one-shot HSE06 on r2SCAN+rVV10 orbitals and geometries predicts that an antipolar Pbca HfO2 (100) slab in vacuum (4 cation layers) (10.0 x 5.2 x 5.0 Å reference cell for hkl, uncovered surfaces) (remark: not checked against measurements; it may have no barrier to the lower form; only metastable; the k-mesh can miss a band edge) has an IP (average of both sides) of 8.20 eV, an electron affinity χ (two-surface average) of 2.71 eV and a calculated VBM–CBM gap (counting any surface states) of 5.49 eV.
rev-vdW-DF2//r2SCAN+rVV10 predicts that the reaction Hacac → acac* + H* (by O-H scission, opening one of the surface's Si-O bonds; Hacac = acetylacetone (enol)) on methyl-terminated amorphous SiO2 with residual OH (2.8 Si-CH3 and 1.4 OH per nm²), a model of SiOCH (1.45 nm² supercell) (remark: not checked against measurements; one patch of a glass that a learned potential made; the slab may have a lower form) has a reaction energy before product desorption, relative to the separated reactants of -0.82 eV.
harmonic transition-state theory on optB88-vdW//rev-vdW-DF2 gives *CHC(C)O + *O → *CC(C)O + *OH on Ru(10-15) (remark: the same calculation in rev-vdW-DF2 missed its lab check on barriers) a log10 k_fwd (s⁻¹ per site, unit coverages) at 200 °C of -3.9, a log10 k_fwd (s⁻¹ per site, unit coverages) at 300 °C of -0.8, a log10 k_fwd (s⁻¹ per site, unit coverages) at 400 °C of 1.3 and a log10 of the reverse rate constant in s⁻¹ at 300 °C, per site at unit coverages of 2.7.
r2SCAN+rVV10 predicts that Ti_6/Si(100)-p(2×2), clean, asymmetric dimers (minimum-energy piled-up or vertical arrangement) (remark: an atom lies within the surface) has a minimum Ti–Ti distance within the cluster of 2.49 Å, a d_min to surface Si of 2.47 Å, a total Bader charge of the cluster of 5.06 e, a total Hirshfeld spin moment of the cluster of 3.8 μB and an adhesion energy relative to the free cluster frozen in its supported geometry (positive = bound) of 17.76 eV.
DFT-r2SCAN gives an O atom (bonded to 1 In, 1 Ga and 2 Zn; 2.78 Å from the defect) at an O vacancy holding one H (charge -1; as H on metal; the missing O was bonded to 2 In and 2 Zn; nearest metals Zn at 1.6 Å, Zn at 2.2 Å, In at 2.3 Å, In at 2.6 Å and Zn at 3.1 Å) in InGaZnO4 in the amorphous phase (remark: not checked against measurements; a learned potential made the glass; it may ionize in a larger cell; metals trap two of the electrons, and in HSE06 such forms are almost never as stable as charge +1; includes a lasting rearrangement of the glass; without the cell's charged background, about 0.2 eV higher per unit of positive charge; with the core hole its sign may differ) an O 1s BE shift (initial state only) vs. mean O BE of the defect-free film of 0.08 eV and an O 1s binding energy shift in the initial-state approximation, relative to the same atom without the defect of -0.11 eV.
DFT-r2SCAN gives near-interfacial V_O in an amorphous HfO2/InGa3Zn2O8 bilayer, both layers amorphous (5.8 Å into the amorphous HfO2 from interface 1, total charge 0, reaction: the O vacancy + H2 → 2 H on its cations) (remark: one path at one site in one model; may include a change elsewhere in the stack; only H's modes are counted; not checked against measurements) a change in forward barrier height due to zero-point energy, for hydrogen of -0.199 eV, a zero-point energy correction to the forward activation energy, with deuterium of -0.141 eV, a ΔZPE of the reverse barrier with hydrogen of -0.198 eV, a zero-point shift of the backward barrier, ²H of -0.140 eV, a ΔZPE of reaction for H of -0.001 eV and a reaction ZPE change, products minus reactants, with D of -0.001 eV.
rev-vdW-DF2//r2SCAN+rVV10 gives CH2 on hydroxylated α-Al2O3(0001) with 15.3 bridging OH per nm² (adsorbed as the whole molecule, 0.73 per square nanometre) (remark: not checked against measurements; at best metastable, as a reacted form is lower in r2SCAN+rVV10) an Ead (negative values indicate attraction to the surface) of -1.70 eV.
DFT-r2SCAN predicts that Li_{Al}–O_{N} in w-AlN (energetically preferred configuration in each charge state) (remark: the spin is unsure; not checked against measurements) has a V_rel (q = +1, EF = VBM) of 2.3 Å³, a trace of the relaxation volume tensor for q = +1, EF at the CBM of 9.0 Å³, a dΔE_f/dε for (001) in-plane biaxial strain (positive in tension), q = +1, εF = 0 at the VBM of 14 meV/%, a rate of change of the formation energy with uniaxial-stress tensile strain along [100], q = +1, Fermi energy at the valence band edge, lowest value over orientations of -13 meV/% and a max ∂E_form/∂ε for [100] uniaxial stress, tension positive, maximum taken over orientations, charge state q = +1, εF = VBM of 41 meV/%.